Calculated properties

| formula | space group | method | result |
|---|---|---|---|
| triclinic Pt4S4Si3Sn | P1 | OFR2 | ΔE_mix vs. Pca21 PtSiS and Pca21 PtSnS 35.60 meV per atom |
| Al2B4N5As | R3 | DFT-HSE06 | calculated band gap E_g 4.4 eV |
| tetragonal Au2MgO4 | I41/a | DFT-PBEsol | hole effective mass (harmonic mean over directions) 0.881 m_e |
| monoclinic BiK2SSe3Y | Pm | DFT-r2SCAN | ⟨ε_∞⟩ 6.050; static refractive index n(0) averaged over directions 2.460 |